Calculated properties

We ran PBEsol+DMFT on CoAu₄Cu₅ (space group P3m1) and found that its largest lasting moment of a d shell in the paramagnet is 1.779 μB and its largest instantaneous moment of a d shell is 1.954 μB. When Pt2NiSi3 (space group R3m) (-2% biaxial strain in the (11-20) plane) is calculated with DFT (r2SCAN), the lattice constant a is 3.749 Å, the lattice constant c is 21.90 Å, the density is 9.733 g/cm³, the mean distance to the nearest neighbour is 2.366 Å, the shortest distance from Pt to its first shell of neighbours is 2.334 Å and the longest distance from Pt to its first shell of neighbours is 2.686 Å. We ran B3PW91 on Mg₂Zn₂SSe₃ (space group P4̄2₁m) and found that its computed smallest direct gap is 3.372 eV and its median energy of the optical transitions is 7.329 eV. We ran DFT-PBEsol on Rb2SI4 (space group I4/mmm) (remark: without LO-TO splitting) and found that its highest zone-center phonon is 212 cm-1. When Cd3Zn2Se3Te2 (space group Cm) (-1.5% uniaxial strain along [100]) is calculated with DFT (r2SCAN), the lattice constant a is 22.22 Å, the lattice constant b is 4.320 Å, the lattice constant c is 6.148 Å, the density is 5.600 g/cm³, the mean distance to the nearest neighbour is 2.566 Å and the shortest distance from Se to its first shell of neighbours is 2.451 Å. When TiMoFe₂As₄ (space group Pm) is calculated with DFT (r2SCAN), the density is 7.238 g/cm³, the mean distance to the nearest neighbour is 2.461 Å, the lattice constant a is 5.870 Å, the lattice constant b is 3.440 Å, the lattice constant c is 6.308 Å and the β of the conventional cell is 90.28 °. We ran DFT (r2SCAN) on Ti₄Al₂CN (space group P3̄1m) and found that its density of states within about 0.4 eV of the Fermi level is 0.409 states/eV per atom. When Mg₄ZnGa (space group P4/mmm) (ε_[100] = +1.5%, uniaxial) is calculated with DFT (r2SCAN), the lattice constant c is 10.94 Å, the density is 3.286 g/cm³, the mean distance to the nearest neighbour is 2.850 Å, the shortest distance from Zn to its first shell of neighbours is 2.835 Å, the longest distance from Zn to its first shell of neighbours is 2.835 Å and the mean transverse strain is -0.460 %. When Nb₂CoMo₆ (space group C2/m) is calculated with DFT-PBEsol, the density of states within about 0.2 eV of the Fermi level is 0.895 states/eV per atom, the spin polarisation near the Fermi level is 4.93 % and the largest spin moment on one atom is 1.251 μB. When Fe₃Pt₂Pd (space group Imma) (without spin polarization) is calculated with DFT-PBEsol, the volume is 12.4 Å³/atom. We ran PET-OMat-S (machine-learned potential) on NbAlMo₆ (space group P4/mmm) and found that its lowest optical phonon at the zone centre (negative if imaginary) is 126.1 cm⁻¹. We ran MACE-MPA-0 (machine-learned potential) on Sn3CdS2Se2 (space group R-3m) and found that its formation energy is -0.43 eV/atom. We ran evGW@r2SCAN on Sc₆TeO₁₂ (space group R3̄) (under an applied pressure of 12 GPa) and found that its computed band gap is 7.12 eV. We ran vdW-DF on Sc₅Pt₄Si (space group P4/mmm) (remark: doubtful) and found that its density of states within about 0.2 eV of the Fermi level is 0.566 states/eV per atom. When FeAg₃F₇ (space group Cmmm) (under +3.6% shear between [100] and [001]) is calculated with hybrid DFT (HSE06), the magnetic moment is 0.36 μB/atom. We ran GFN1-xTB (tight binding) on HfTiV₂N₄ (space group Pmm2) and found that its lowest optical phonon at the zone centre (negative if imaginary) is 118.1 cm⁻¹. When Ir₄Al₅Ge (space group Cmmm) is calculated with PET-OMAD-S (machine-learned potential), the formation energy is -0.59 eV/atom. When Ta₂VPd₉ (space group P4/mmm) is calculated with DFT (r2SCAN), the magnetic moment is 0.26 μB/atom. We ran DFT (r2SCAN) on Ag₂O (space group R3̄m) ((0001) in-plane biaxial strain of +2.4%) and found that its density of states within about 0.2 eV of the Fermi level is 0.617 states/eV per atom, its energy relative to the unstrained cell is 3.136 meV/atom and its mean in-plane stress, positive in tension is 1.546 GPa. When Pt₁₆BiAs (space group C2/m) is calculated with hybrid DFT (HSE06), the formation energy is -0.07 eV/atom. When Ba₂SrCl₆ (space group P6̄2m) is calculated with DFT (r2SCAN), the elastic constant C13 is 26.47 GPa, the elastic constant C33 is 56.79 GPa, the elastic constant C44 is 20.59 GPa, the Poisson's ratio (Hill average) is 0.300, the longitudinal speed of sound in a polycrystal is 4.082 km/s and the transverse speed of sound in a polycrystal is 2.180 km/s. When Ba2Sc2O5 (space group Pbam) (at 6 GPa) is calculated with DFT-PBEsol, the volume is 14.6 Å³/atom. When C₂H₄O₂ (space group Pna2₁) is calculated with DD-RSH-CAM, the computed band gap is 10.69 eV. We ran DFT-PBEsol on Sn2Pb2HgSe5 (space group Cm) and found that its lattice constant a is 13.99 Å, its lattice constant b is 4.204 Å, its lattice constant c is 10.22 Å, its density is 7.779 g/cm³, its mean distance to the nearest neighbour is 2.897 Å and its β of the conventional cell is 117.6 °. When Ti₂Si₅C₅Sn₂ (space group R3m) is calculated with rMS-RPBEl, the magnetic moment is 0.04 μB/atom. When Ti₆Ge₂Ta (space group P6̄2m) is calculated with r2SCAN-L, the density of states within about 0.2 eV of the Fermi level is 0.847 states/eV per atom. When Pb₅S₂Se₂Te (space group C2/m) is calculated with hybrid DFT (HSE06), the computed smallest direct gap is 0.860 eV. When CaIn2Sb (space group P4/mmm) is calculated with AM05 (remark: doubtful), the mean Fermi velocity is 7.521 10⁵ m/s. We ran mBJ on Na₂MnF₄ (space group Fmmm) and found that its largest spin moment on one atom is 4.629 μB. When TaVSi (space group P4/nmm) is calculated with SevenNet-0 (machine-learned potential) (remark: without LO-TO splitting), the highest zone-center phonon is 416 cm-1. When Au (ε_[110] = -2.4%, uniaxial) is calculated with WC, the density of states within about 0.2 eV of the Fermi level is 0.288 states/eV per atom and the mean Fermi velocity is 13.37 10⁵ m/s. We ran EAM (force field) on Ta₅WMo₆ (space group Immm) and found that its shear modulus (Hill average) is 95.31 GPa, its Young's modulus (Hill average) is 251.2 GPa, its Poisson's ratio (Hill average) is 0.318, its longitudinal speed of sound in a polycrystal is 5.070 km/s, its transverse speed of sound in a polycrystal is 2.619 km/s and its elastic Debye temperature is 342.4 K.